[HSE06-D3(BJ)//r2SCAN+rVV10] 2×2 adatom structure of clean Ge(111), reaction GaCl3(g) → GaCl2* + Cl* (dissociative adsorption; GaCl2 goes to the Ge rest atom and Cl to the Ge adatom) at an adatom and the nearest rest atom (bare Ge and bare Ge), surface cell area 1.66 nm² (remark: not checked against measurements): adsorption energy before reaction (negative if bound) = -2.02 eV, energy of the product relative to the separated reactants = -1.75 eV